First-principles data

According to DFT-PBEsol, intermetallic TiTaRu2 (P4/mmm, #123) has a D(E) averaged from about 0.2 eV below to about 0.2 eV above E_F of 0.774 states/eV per atom, an average electron speed at the Fermi level of 3.463 10⁵ m/s, a polycrystalline shear modulus in the Voigt-Reuss-Hill approximation of 85.97 GPa, a polycrystalline Young's modulus (Hill) of 231.5 GPa, a C11 of 378.9 GPa and a C12 of 154.0 GPa.
According to WC, Pb2SbVO6 (Amm2, #38) has a D(E) averaged from about 0.2 eV below to about 0.2 eV above E_F of 0.294 states/eV per atom, a spin polarization ratio near the Fermi energy of 83.37 % and a largest on-site spin moment of 1.316 μ_B.
At the DFT (LDA) level, Hf3ZrCN3 (R3m, #160) shows a D(E) averaged from about 0.2 eV below to about 0.2 eV above E_F of 0.275 states/eV per atom.
According to rev-vdW-DF2, VReSe4 (vanadium rhenium selenide) (P-6m2, #187) has a D(E) averaged from about 0.2 eV below to about 0.2 eV above E_F of 0.886 states/eV per atom, a spin polarization ratio near the Fermi energy of 11.79 % and a largest on-site spin moment of 0.250 μ_B.
At the DFT-PBEsol level, a 2D form of molybdenum diselenide (MoSe2) shows a D(E) averaged from about 0.2 eV below to about 0.2 eV above E_F of 0.367 states/eV per atom.
According to WC, iridium monosilicide (IrSi) (Pm-3m, #221) (on the lattice of CoSi) has a D(E) averaged from about 0.2 eV below to about 0.2 eV above E_F of 0.897 states/eV per atom.
According to optB88-vdW, intermetallic MgY2NiAg (Cmmm, #65) (+4.5% biaxial strain in the (100) plane, other dimensions held) (remark: doubtful) has a D(E) averaged from about 0.2 eV below to about 0.2 eV above E_F of 0.801 states/eV per atom.
According to DFT-r2SCAN, rock-salt HfC (Fm-3m) (-0.8% biaxial strain in the (001) plane) has a D(E) averaged from about 0.2 eV below to about 0.2 eV above E_F of 0.130 states/eV per atom.
According to PW91, LaOs3Si2 (P6/mmm) (+2% uniaxial strain along [11-20]) (remark: doubtful) has a D(E) averaged from about 0.2 eV below to about 0.2 eV above E_F of 0.883 states/eV per atom.
At the DFT (LDA) level, Co2Si (P63/mmc) (at 3 GPa) shows a D(E) averaged from about 0.2 eV below to about 0.2 eV above E_F of 0.937 states/eV per atom.
According to DFT-PBE, TiCuAl2 (R3m) has a D(E) averaged from about 0.2 eV below to about 0.2 eV above E_F of 0.575 states/eV per atom.
According to rSCAN, intermetallic MnFe2Ni3 (P4/mmm, #123) has a D(E) averaged from about 0.2 eV below to about 0.2 eV above E_F of 0.545 states/eV per atom, a spin polarization ratio near the Fermi energy of -42.25 % and a largest on-site spin moment of 3.414 μ_B.
According to DFT-r2SCAN, Fe2Co3Pt3 (Fmmm) (on the lattice of Fe2Co3Ni3) has a D(E) averaged from about 0.2 eV below to about 0.2 eV above E_F of 0.564 states/eV per atom and a largest on-site spin moment of 2.954 μ_B.
According to DFT-PBE, a 2D form of WReS3Se has a D(E) averaged from about 0.2 eV below to about 0.2 eV above E_F of 0.525 states/eV per atom.
At the DFT-PBEsol level, CaCu5-type lanthanum pentanickel (+1.6% biaxial strain in the (0001) plane, other dimensions held) shows a D(E) averaged from about 0.2 eV below to about 0.2 eV above E_F of 1.027 states/eV per atom, a spin polarization ratio near the Fermi energy of -31.63 %, a largest on-site spin moment of 0.367 μ_B, a strain energy of 6.842 meV atom⁻¹ and a mean in-plane stress (negative in compression) of 5.099 GPa.
At the DFT (LDA) level, intermetallic AgTl (P4/mmm, #123) (on the lattice of AgCd) shows a D(E) averaged from about 0.2 eV below to about 0.2 eV above E_F of 0.318 states/eV per atom, a polycrystalline shear modulus in the Voigt-Reuss-Hill approximation of 12.48 GPa, a polycrystalline Young's modulus (Hill) of 36.51 GPa, a C11 of 193.3 GPa, a C12 of 155.0 GPa and a C13 of 182.6 GPa.